[PBE+D3(BJ)] InGa3Al2N6 [P3m1], neutral V_{Ga} (site 2 of 3), 36-site supercell, all Δμ = 0 relative to the elemental phases (remark: doubtful: it includes the strain energy of another functional's geometry): formation energy E_f = 7.31 eV
[LAK] LiBiHf2O6 [R3]: hole eff. mass (directional harmonic avg.) = 2.352 mₑ
[DFT (PBE)] ordered Ge0.5Si2.5N4 [I-4], neutral V_{N} (next to 1 Ge and 2 Si), supercell size: 28 atoms: net spin magnetisation per cell = 1 μ_B, largest on-site spin moment = 0.164 μ_B
[revPBE] Zr2AlN MAX phase, neutral V_{Al}, 32-site supercell, all Δμ = 0 relative to the elemental phases (remark: doubtful: it includes the strain energy of another functional's geometry): formation energy E_f = 2.96 eV
[DFT (PBE)] ordered Ge0.5SiSn0.5C [P3m1], (11-20) slab, slab thickness = 3.5 Å: electron affinity (EA) = 4.00 eV
[DFT (PBEsol)] Ba2CoO4 [Pnma], neutral V_{O} (5-fold site), supercell size: 28 atoms (remark: not the ground state): net spin magnetisation per cell = 18 μ_B, largest on-site spin moment = 2.683 μ_B
[vdW-DF-cx] Zr2CuSe4 [I41/amd], neutral V_{Zr}, 28-site supercell, all Δμ = 0 relative to the elemental phases (remark: doubtful: it includes the strain energy of another functional's geometry): formation energy E_f = 3.44 eV
[DFT (PBEsol)] CaBAs [C2/m], (010) surface, 7.1 Å film (remark: doubtful: the cells may differ in a second way, such as a distortion that only some of them made, so their differences needn't come from the stated change): surface energy per unit area = -0.99 J/m^2